First-principles data

Compound	Symmetry	System	Functional	ρλ (constant λ, from direction-averaged σ) [×10⁻¹⁶ Ω m²]
Ca6Cu2Sn7 intermetallic	C2/m	r2SCAN-optimized geometry with lattice parameters b < c < a	LAK	29.8